Computed values

r2SCAN+rVV10 gives a free-standing (011) film of 5 cation layers cut from antipolar orthorhombic (Pbca) Hf0.5Zr0.5O2 (indexed on a 10.0 × 5.2 × 5.1 Å cell, Hf and Zr in alternate planes, bare) (remark: the same calculation in HSE06 missed its lab check; it may have no barrier to the lower form; only metastable; the k-mesh can miss a band edge) an ionisation energy (from the bulk band edge, face with the higher vacuum level) of 7.11 eV and an ionisation energy (from the bulk band edge, face with the lower vacuum level) of 6.54 eV. r2SCAN-D4//ωB97X-D3(BJ) predicts that the gas-phase dissociative electron attachment e⁻ + InMeF(dmp) → InMe(dmp) + F⁻ (dmp: 3-dimethylaminopropyl) (remark: not checked against measurements) has a thermochemical threshold energy at 0 K of 2.12 eV. r2SCAN-D4//ωB97X-D3(BJ) gives the gas-phase ion-pair formation e⁻ + SbCl2(NHMe) → SbCl2⁻ + NHMe⁺ (rearranged) + e⁻ (remark: not checked against measurements; a ground state's spin is unsure) a thermochemical threshold energy at 0 K of 6.90 eV. HSE06 on r2SCAN+rVV10 geometries predicts that a stack of WS2, MoS2 and WS2 (bottom to top) in AbA BcB AbA stacking (sites lettered from the bottom, anions in capitals, strained to a common lattice) (remark: not checked against measurements) has a computed band gap of 1.53 eV. r2SCAN+rVV10 predicts that MeNH2 adsorbed on Si0.5Ge0.5(100)-(2×1), with one H on each dimer atom (not dissociated, surface concentration 0.82E14 cm-2) (remark: not checked against measurements; one random arrangement of the alloy) has an adsorption energy (negative if bound) of -0.31 eV. B2GP-PLYP-D3(BJ)//ωB97X-D3(BJ) predicts that the gas-phase dissociative ionization e⁻ + 4-MeOC6H4NH2 → C6H6N (SMILES Nc1cc[c]cc1) + OCH3⁺ (rearranged) + 2 e⁻ (parent molecule: 4-methoxyaniline) (remark: this method's mean absolute error is over its lab check's limit) has a thermochemical threshold energy at 0 K of 11.47 eV. PBEsol ΔSCF on r2SCAN+rVV10 geometries gives a Ti atom (in C6H18N3Ti; bonded to 3 N, and to 2 O of the surface) of the adsorbed product of the step Ti(NMe2)4 → Ti(NMe2)3* + NMe2* on Mo(110) surface with a 1/2 ML (2×1) oxygen overlayer in threefold sites (coverage = 0.89/nm2) (remark: not checked against measurements; the product may have lower forms; less sure for a transition metal in a compound) a core-level Ti 2p3/2 binding-energy shift (relative to Ti bonded to 4 N in gaseous Ti(NMe2)4, after adding the adsorbate-free surface's work function) of 0.03 eV. rev-vdW-DF2 predicts that the surface reaction OBO_ads → BO_ads + O_ads on single-crystal Ru(0001) (remark: this method missed its lab check) has an activation barrier from the adsorbed reactant of 1.03 eV.